Computed values

Task: estimate the DFT-PBEsol result for the band of the bend of OH bonded to Hf (mixed with the torsion of OH bonded to Si; the higher in wavenumber of 2 such; one mode per cell) at the reacting site after the step O-Hf(C5H5)(OH)2* + H2O → O-Hf(OH)3* + CpH (earlier: HfCp(NMe2)3 binds at O-H and loses NMe2 as HNMe2, then H2O replaces the grafted group's NMe2 with OH, releasing HNMe2 (twice)) on hydroxylated (101) face of α-cristobalite SiO2 with 4.9 OH nm⁻² present as single silanols (in-plane cell area of 1.6 nm²) (remark: such values missed their lab check in r2SCAN+rVV10; the product may have lower forms; less sure, as it couples to atoms that were held).
Answer: harmonic frequency 648 cm-1